trigonal AlInN2 (P3m1, #156), +0.75% [0001] uniaxial strain by DFT-PBEsol -> energy relative to the unstrained cell 0.596 meV/atom, uniaxial stress, positive in tension 2.128 GPa
monoclinic AuNi (C2/m, #12), -3% (100) biaxial strain, out-of-plane dimension fixed by EAM (force field) -> energy relative to the unstrained cell 28.90 meV/atom, mean in-plane stress, positive in tension -12.05 GPa
ZrTiO4 (I-4m2), +1.5% biaxial strain in the (001) plane by DFT-PBE -> energy relative to the unstrained cell 4.307 meV/atom, mean in-plane stress, positive in tension 3.681 GPa
monoclinic Si5Ge2Sn3 (Cm, #8), (001) biaxial strain, ε = +2% by GFN1-xTB (tight binding) -> energy relative to the unstrained cell 6.142 meV/atom, mean in-plane stress, positive in tension 1.938 GPa
trigonal ZnMgSSe (P3m1, #156), +1.6% [0001] uniaxial strain by vdW-DF-C09 -> energy relative to the unstrained cell 1.522 meV/atom, uniaxial stress, positive in tension 1.364 GPa
orthorhombic titanium orthosilicate (Cmmm, #65), ε = +2% along [001], all other strain components zero by DFT (LDA) -> energy relative to the unstrained cell 6.435 meV/atom, uniaxial stress, positive in tension 11.36 GPa
SnGe3 (R3m), +1.5% shear strain between [0001] and [1-100] by PET-OMat-S (machine-learned potential) -> energy relative to the unstrained cell 0.442 meV/atom, shear stress 0.377 GPa
monoclinic Ti3HfSi2Ge2 (Pm, #6), (001) biaxial strain, ε = -2.25% by PET-OMAD-S (machine-learned potential) -> energy relative to the unstrained cell 11.88 meV/atom, mean in-plane stress, positive in tension -5.483 GPa
monoclinic SnSi3O8 (C2/m, #12), (100) biaxial strain, ε = +1% by SevenNet-0 (machine-learned potential) -> energy relative to the unstrained cell 2.699 meV/atom, mean in-plane stress, positive in tension 4.781 GPa
rhombohedral VTiO3 (R-3, #148), (11-20) biaxial strain, ε = -1% by PET-OMat-S (machine-learned potential) -> energy relative to the unstrained cell 1.687 meV/atom, mean in-plane stress, positive in tension -2.418 GPa
trigonal AlGaNP (P3m1, #156), (0001) biaxial strain, ε = +1.6% by DFT-r2SCAN -> energy relative to the unstrained cell 5.912 meV/atom, mean in-plane stress, positive in tension 3.788 GPa
B11 CuTi, (100) biaxial strain, ε = +1% by DFT-PBE (remark: doubtful: it includes the strain energy of another functional's geometry) -> energy relative to the unstrained cell -2.601 meV/atom